{"compound": "α-cristobalite SiO2(101) with 4.9 single silanols per nm²", "system": "reaction O-H* + Si(nPr)Cl3 → O-SiCl3* + C3H8 (first ligand exchange), 1.63 nm² cell", "method": "r²SCAN+rVV10", "d(H–C) at the TS (bond formed) [Å]": 1.35, "d(Si–O) at the TS (bond formed) [Å]": 1.79, "transition-state interatomic distance of the O–H bond broken in the reaction [Å]": 1.26, "transition-state interatomic distance of the Si–C bond broken in the reaction [Å]": 2.08, "νi(TS), lower bound [cm^-1]": 1135}